{"compound": "La3Ni2Zn7", "space_group": "R-3m", "method": "r²SCAN", "unscreened intraband plasma energy [eV]": 3.35, "lowest unscreened intraband plasma energy over electric-field directions [eV]": 3.00, "lowest plasmon energy ħω_pl [eV]": 12.31, "−ε′/ε″ (633 nm)": 0.24, "solar absorptance at zero transmittance [%]": 35, "VLT (10 nm film) [%]": 20}
{"compound": "Mg2Al", "space_group": "C2/m", "method": "r²SCAN", "imaginary dielectric function ε_2 (interband only) at 0.5 eV": 162, "imaginary dielectric function ε_2 (interband only) at 0.75 eV": 109, "imaginary dielectric function ε_2 (interband only) at 1 eV": 64, "imaginary dielectric function ε_2 (interband only) at 1.25 eV": 34, "imaginary dielectric function ε_2 (interband only) at 1.5 eV": 29, "imaginary dielectric function ε_2 (interband only) at 2 eV": 13}
{"compound": "Li15Si4", "space_group": "I-43d", "method": "r²SCAN", "C11 [GPa]": 48.1, "C12 [GPa]": 21.4, "C44 [GPa]": 29.3}
{"compound": "CsTi3O(PO4)(P2O7)2", "space_group": "Cm", "method": "r²SCAN", "linear pressure coefficient of E_g [meV/GPa]": 59.0, "computed bandgap volume deformation potential α_V [eV]": -5.48, "computed a_V (lowest direct gap) [eV]": -5.41, "B [GPa]": 92.9}
{"compound": "Na3CeSb2Te6", "space_group": "C2/m", "method": "r2SCAN+rVV10", "enthalpy of formation [eV atom⁻¹]": -0.87}
{"compound": "La4Co2Ni", "space_group": "I-42d", "method": "r²SCAN", "plasma frequency ω_p [eV]": 1.58, "rms Fermi velocity ⟨v_F²⟩^(1/2) [×10⁵ m/s]": 2.57, "bulk resistivity × electron mean free path [×10⁻¹⁶ Ω m²]": 62.1, "ħω_p,min [eV]": 1.35, "maximum plasma energy ħω_p [eV]": 1.68, "resistivity × MFP along the best axis [×10⁻¹⁶ Ω m²]": 58.5}
{"compound": "Y2Sc2CBi2", "space_group": "I4/mmm", "method": "r²SCAN", "abs. cross section per particle volume (small sphere in water, 400–700 nm) [μm²/μm³]": 12, "abs. cross section per particle volume (small sphere in water, 700–1350 nm) [μm²/μm³]": 8.6}
{"compound": "NOBr", "space_group": "P2_1/c", "method": "r2SCAN+rVV10 shifted to the HSE06 gap", "refractive index in the long-wavelength limit": 2.46, "optical permittivity ε_opt": 6.07, "index of refraction at 589 nm": 3.04, "long-wavelength Δn": 0.498, "optical birefringence at 589 nm": 0.759, "direct-transition absorption onset at α = 1 × 10⁴ cm⁻¹ [eV]": 2.42}